Within DFT (r2SCAN), Fe$_{6}$CoPt (space group R-3m) is found to have a spectral position of the reflectivity minimum of 410 nm and a reflectivity at the dip of 48 %.